Calculated properties

crystal; symmetry; case; functional; result
ordered ZnSe0.8Te0.2; I-4m2; -2% biaxial strain in the (100) plane; PET-OMAD-S+D3(BJ) (machine-learned potential); lowest optical phonon at the zone centre (negative if imaginary) 40.50 cm⁻¹
AgPN2; I-42d; at 4 GPa; r²SCAN; static permittivity 10.8
intermetallic V6AlZn; Pm-3; -; PBEsol; density of states within about 0.2 eV of the Fermi level 1.834 states/eV per atom
Tl2VF6 (thallium vanadium fluoride); Fm-3m; +0.8% uniaxial strain along [111]; PBEsol; "spin polarisation near the Fermi level 100 %; largest spin moment on one atom 0.832 μB; energy relative to the unstrained cell 0.058 meV/atom; uniaxial stress, positive in tension 0.132 GPa"
SrGaInS4 (strontium gallium indium sulfide); P4/nbm; -; PBEsol; volume 23.8 Å³ per atom
intermetallic Hf8Rh2AgAu; I4/mmm; -3% biaxial strain in the (110) plane, other dimensions held; LDA; density of states within about 0.4 eV of the Fermi level 0.590 states/eV per atom
PtNiGe2Si2; R-3m; +2.4% uniaxial strain along [0001]; HSE06; "density of states within about 0.2 eV of the Fermi level 0.274 states/eV per atom; energy relative to the unstrained cell 2.763 meV/atom; uniaxial stress, positive in tension 1.842 GPa"
CsZn4P2As; P4/mmm; -; r²SCAN; lowest optical phonon at the zone centre (negative if imaginary) 38.41 cm⁻¹
CdAlPSe; R3m; -; PET-MAD-S 1.6 (machine-learned potential); "elastic constant C44 25.23 GPa; Poisson's ratio (Hill average) 0.303; longitudinal speed of sound in a polycrystal 4.916 km/s; transverse speed of sound in a polycrystal 2.615 km/s; elastic Debye temperature 301.7 K"
Cd3S2Se; Immm; -; PBEsol; energy of formation -0.53 eV per atom
Al2PAsO8; Cmmm; +2.4% shear strain between [001] and [100]; PBEsol; "energy relative to the unstrained cell 3.504 meV/atom; shear stress 5.470 GPa"
intermetallic Cu3Ir4Pb2; P-3m1; -; MACE-MPA-0 (machine-learned potential); lowest optical phonon at the zone centre (negative if imaginary) 25.03 cm⁻¹